HSE predicts that Ta<sub>2</sub>Pt<sub>4</sub>Ni<sub>3</sub> [C2/m, no. 12] has a computed band gap of 0.00 eV. GGA-PBEsol predicts that the (100) surface of ZrCoSi [P4/nmm] (16.7 Å film) has a surface formation energy of 2.52 J m⁻². r2SCANh gives KRbTiBrCl5 [Imm2] a computed band gap of 2.96 eV. r²SCAN gives ScNiF<sub>5</sub> [C2/c, no. 15] (remark: not the ground state) a unit-cell edge length a of 8.566 Å, a lattice constant b of 6.356 Å and a unit-cell edge length c of 7.164 Å. GGA-PBEsol gives HfNiSi<sub>3</sub> [Cmmm, no. 65] (remark: without LO-TO splitting) a highest Γ-point phonon frequency of 524 cm-1. LDA predicts that the (110) Rh<sub>2</sub>NiAl surface [Fm-3m, no. 225] (10.4 Å film) has a magnetization M of 0.33 μ_B/atom. GGA-PBEsol gives the (100) surface of LaFeSn3 [I4mm] (7.0 Å film) a density of states within about 0.2 eV of the Fermi energy of 0.897 states/eV per atom, a spin polarisation of the electronic states near the Fermi level of -59.84 % and a largest atomic spin magnetic moment of 2.301 μ_B. HSE gives BaAu<sub>2</sub>SnSe<sub>2</sub>S<sub>2</sub> [C2, no. 5] a conduction-band effective mass of 0.37 m0. GGA-PBEsol gives the (100) surface of TmFe2Si2 [I4/mmm] (3.9 Å film) a ⟨d<sub>NN</sub>⟩ of 2.401 Å, a separation of the film's two opposite outermost atomic planes of 2.564 Å and a minimum nearest-neighbour distance of 2.320 Å. optB88-vdW predicts that CdI2-type titanium ditelluride has a density of states within about 0.4 eV of the Fermi energy of 0.547 states/eV per atom. LDA gives the neutral platinum vacancy (V<sub>Pt</sub>) in HfPtS<sub>2</sub>Se<sub>2</sub> [P3m1, no. 156] (24-atom cell) a computed HOMO-LUMO energy gap ΔE<sub>HL</sub> of 0.000 eV. r²SCAN gives cubic CaSiO3 perovskite [Pm-3m] a unit-cell edge length a of 3.575 Å. LDA predicts that a neutral gold antisite on the ruthenium site (Au<sub>Ru</sub>) in Nb<sub>6</sub>RuAu [Pm-3, no. 200] (32-atom cell) has a density of states within about 0.4 eV of the Fermi energy of 0.939 states/eV per atom. r²SCAN gives the (110) MgAu<sub>2</sub>Bi surface [P4/mmm, no. 123] (7.3 Å film) an electron work function of 4.17 eV. HSE gives neutral interstitial hydrogen (H<sub>i</sub>) in RhZn<sub>15</sub> [P312, no. 149] (48-atom cell) a density of states within about 0.4 eV of the Fermi energy of 0.184 states/eV per atom. HSE06+D3(BJ) gives the neutral selenium vacancy (V<sub>Se</sub>) (site 1 of 4) in Sn<sub>3</sub>PtS<sub>4</sub>Se<sub>4</sub> [P1, no. 1] (24-atom cell) a computed largest energy gap near the Fermi level of 1.257 eV and a computed HOMO-LUMO energy gap ΔE<sub>HL</sub> of 1.257 eV. GGA-PBEsol predicts that Ta<sub>8</sub>Ag [I4/mmm, no. 139] has an incompressibility of 201 GPa. LDA gives the (0001) Mg<sub>3</sub>YCu<sub>3</sub> surface [P6<sub>3</sub>/m, no. 176] (6.5 Å film) (remark: doubtful) a density of states within about 0.2 eV of the Fermi energy of 0.429 states/eV per atom. r²SCAN gives AgAuN2O6 [P2] a volume of 13.4 Å³/atom. mBEEF gives an indium substitutional on palladium (In<sub>Pd</sub>) in Pd<sub>2</sub>B [Pnnm, no. 58] (1 in 16) a density of states within about 0.4 eV of the Fermi energy of 0.228 states/eV per atom. r²SCAN gives RuSn<sub>2</sub> [I4/mcm, no. 140] an E<sub>f</sub> of -0.10 eV atom⁻¹. r²SCAN predicts that a neutral palladium antisite on the gold site (Pd<sub>Au</sub>) in PtPd<sub>3</sub>Au<sub>2</sub> [P4/mmm, no. 123] (24-atom cell, from the pure elements) has an E<sub>form</sub> of 0.12 eV. HSE12s gives Ta<sub>3</sub>NbSe<sub>8</sub> [P-3m1, no. 164] a computed band gap of 0.00 eV. MS1 predicts that neutral interstitial nitrogen (N<sub>i</sub>) in Sc<sub>3</sub>Pt<sub>2</sub>Ag<sub>3</sub> [P31m, no. 157] (24-atom cell, from the pure elements) (remark: doubtful: it includes the strain energy of another functional's geometry) has an E<sub>form</sub> of 0.18 eV. GGA-PBEsol gives the (010) Pb<sub>5</sub>Se<sub>3</sub>Te<sub>2</sub> surface [Immm, no. 71] (12.5 Å film) an ionization energy of 4.43 eV. PET-OMat-S (machine-learned potential) gives the neutral potassium vacancy (V<sub>K</sub>) (site 1 of 2) in K<sub>2</sub>PbHfSe<sub>4</sub> [P2/m, no. 10] (32-atom cell, from the pure elements) an E<sub>form</sub> of 1.83 eV. r²SCAN predicts that LaAsP [P2<sub>1</sub>/c, no. 14] has a unit-cell edge length a of 4.172 Å, a lattice constant b of 6.859 Å, a unit-cell edge length c of 10.58 Å and an angle β between the conventional lattice vectors a and c of 106.2 °. GGA-PBEsol predicts that Rh2NdGe2 [I4/mmm, #139] has a unit-cell edge length a of 4.111 Å, a unit-cell edge length c of 10.49 Å, a crystal density of 9.282 g/cm³, a ⟨d<sub>NN</sub>⟩ of 2.588 Å and a minimum nearest-neighbour distance of 2.438 Å. Measurements on it find a = 4.143, c = 10.408 Å (CeAl2Ga2 type). HSE gives the (100) surface of HgS [Pmn21] (3.8 Å film) an ionization energy of 5.80 eV. Experimentally, HgS (phase not stated) has an ionisation energy of 5.9 eV (photoelectric threshold). r2SCAN+SOC gives a hafnium substitutional on zirconium (Hf<sub>Zr</sub>) (14-fold site) in Zr<sub>5</sub>Al<sub>2</sub>Sn [Fmmm, no. 69] (1 in 20) (remark: doubtful: it includes the strain energy of another functional's geometry) a substitution energy of 0.13 eV. GGA-PBEsol gives a selenium substitutional on sulfur (Se<sub>S</sub>) (site 1 of 3) in a sheet of InAlS<sub>3</sub> (1 in 24) an ionization energy of 6.76 eV. SCAN+rVV10 predicts that the neutral selenium vacancy (V<sub>Se</sub>) (site 6 of 8) in Ta<sub>2</sub>Sn<sub>3</sub>S<sub>2</sub>Se<sub>8</sub> [P3m1, no. 156] (45-atom cell) has a density of states within about 0.4 eV of the Fermi energy of 0.306 states/eV per atom.